crystal	space group	case	method	remark	ionization energy [eV]
α-ZrNCl	Pmmn	sheet, 1 layer	TM	-	6.51
AgBO4Zn2(100)	I-42m	9.5 Å film	r2SCAN	-	6.56
ordered GeS0.5Te0.5(110)	P21/m	16.4 Å film	PBEsol	-	4.68
Ge6Se5Te(010)	Cm	17.8 Å film	PBEsol	-	4.73
Mg2C3	Pnnm	(100) surface, 10.5 Å film	PBEsol	-	4.78
BrF2HgRb(010)	P21/m	9.7 Å film	HSE06	-	7.14
Ag2Se4Tl2U(010)	C2/m	4.2 Å film	HSE06	-	5.99
In3Ga2Sb5	I-4m2	(100) surface, 9.0 Å film	PBEsol	-	4.51
F3InMn(100)	Ama2	6.1 Å film	HSE06	not the ground state	6.00
AlGa4N2P3	-	(11-20)-oriented film, about 7 Å thick (on the ordered crystal's own axes), with As for the outermost P	HSE06	-	5.81
CaAg2S2	P-3m1	(11-20) surface, 10.3 Å film	r2SCAN	-	4.93
BaSO4	Pnma	(001) surface, 10.7 Å film	r2SCAN+D3(BJ)	-	6.94
FeSbSe	P21/c	(010) surface, 12.1 Å film	PBEsol	-	4.76
CaMnCl4	P2/m	sheet, 2 layers	HSE06	-	7.97
Ba4PbAt4	C2/m	(001) surface, 10.6 Å film	WC	-	3.48
pyrite-type magnesium ditelluride(110)	-	12.4 Å film	r2SCAN	-	5.04